Calculated properties

DFT (PBEsol) run on ZrNiSi (space group Imm2), (1 0 0) surface plane, 7.8 Å film finished: density of states within about 0.2 eV of the Fermi energy = 0.777 states/eV per atom
HSE06+D3(BJ) run on MoReSe₄ (space group Pmmn), two-dimensional crystal, 2 layers finished: density of states within about 0.2 eV of the Fermi energy = 0.355 states/eV per atom